{"compound": "Zr3In", "space_group": "No. 47", "method": "r2SCAN", "formation energy [eV per atom]": -0.2}
{"compound": "Hf3VN4", "space_group": "No. 25", "method": "WC", "remark": "doubtful: it includes the strain energy of another functional's geometry", "formation energy [eV per atom]": -1.6}
{"compound": "NbTiMo4", "space_group": "No. 35", "method": "HSE06", "formation energy [eV per atom]": 0.0}
{"compound": "TaVGe", "space_group": "No. 69", "method": "r2SCAN+SOC", "formation energy [eV per atom]": -0.2}
{"compound": "TaPO5", "space_group": "P4/nmm", "method": "LDA", "remark": "doubtful: it includes the strain energy of another functional's geometry", "formation energy [eV per atom]": -2.9}
{"compound": "Sn3PbSi", "space_group": "No. 160", "method": "r2SCAN", "formation energy [eV per atom]": 0.2}
{"compound": "MgZn3S2Se2", "space_group": "R3m", "method": "LDA", "formation energy [eV per atom]": -0.9}
{"compound": "Ca2BrCl7", "space_group": "No. 1", "method": "rVV10", "remark": "doubtful: it includes the strain energy of another functional's geometry", "formation energy [eV per atom]": -1.6}